DFT results

compound  symmetry  system  method  remark  result
La2YLuO6  P3m1, No. 156  (11-20) surface, thickness t = 5.7 Å  MACE-MPA-0 (machine-learned potential)  -  surface energy 1.1 J/m2
Ba3HfTi2O9  Cmm2, No. 35  -  DFT (r2SCAN)  -  calculated largest spacing between adjacent energy levels near the Fermi level 2.679 eV; calculated energy separation between the highest filled and lowest empty states 2.679 eV
2H-SiC  P63mc  neutral C vacancy, under +1.5% of biaxial strain in the (0001) plane, 36-atom cell, C-rich  DFT-PBE  -  E_f 4.8 eV
rutile HfO2  P4_2/mnm, No. 136  N_O, 1 out of 16  MACE-MPA-0 (machine-learned potential)  -  substitutional energy 5.1 eV
Ni2GeSi  Pmm2  (110) surface, 9.0 Å film  PET-OMat-S (machine-learned potential)  -  surface energy 0.8 J/m2
willemite-II Si3N4  I-43d  neutral N vacancy, 28-atom cell  DFT-PBE  -  total magnetic moment per cell 1 Bohr magnetons; largest single-site spin moment (m_max) 0.045 Bohr magnetons
AuCuSn2  P-6m2, No. 187  (11-20) surface, thickness t = 8.5 Å  DFT (r2SCAN)  doubtful  D(E) averaged from about 0.2 eV below to about 0.2 eV above EF 0.341 states/eV per atom
YRuBi  F-43m  (110) surface, 9.4 Å film  DFT-PBE  -  surface energy 0.8 J/m2